[DFT-r2SCAN] La15TcO16Se4S8 in Pmm2: modulus of rigidity = 35 GPa, tensile modulus = 91 GPa
[r2SCAN+U] Mg8Co3Mn3O16 in C2/m: mass density = 4.38 g cm⁻³, E_hull (compound itself excluded from the hull) = 23 meV atom⁻¹
[DFT-HSE06] B13C3N12 in P-6: calculated bandgap = 0.96 eV
[r2SCAN+rVV10] La4RhTe3 in Pm-3m: modulus of rigidity = 24 GPa, tensile modulus = 63 GPa